Simulation summary

r²SCAN ΔSCF on r²SCAN+rVV10 geometries predicts that a surface Ti atom (bonded to 5 O, and to I of the adsorbate; 0.8 Å below the adsorbate-free surface's top heavy atom) beside reacted SiH2I2 (split into H2ISi (on O and Ti) and I (on Ti)) on bare TiO2 anatase (101) surface (coverage 0.86 per nm²) (remark: its lab check passed, but had no case like this; other products may be lower; less sure, as electrons probably drifted into a level that the hole pulls down; less sure for a transition metal in a compound) has a core-level Ti 2p3/2 binding-energy shift (relative to the substrate's own line) of -0.24 eV and a final-state (screening) part of the Ti 2p3/2 shift (relative to the substrate's own line) of 0.09 eV.
r²SCAN ΔSCF on r²SCAN+rVV10 geometries gives a surface Ti atom (bonded to 8 Si, and to Cl and Si of the adsorbate; level with the adsorbate-free surface's top heavy atom; one of 2 alike) beside intact adsorbed SiCl2 on clean C54-TiSi2(001) (coverage 0.64 per nm²) (remark: its lab check passed, but had no case like this; the thin slab distorts; the surface is metastable, as it has a lower form; at best metastable, as a reacted form is lower) a core-level Ti 2p3/2 binding-energy shift (relative to the substrate's own line) of 0.48 eV, an initial-state part of the Ti 2p3/2 shift (relative to the substrate's own line) of 0.90 eV and a final-state (screening) part of the Ti 2p3/2 shift (relative to the substrate's own line) of -0.42 eV.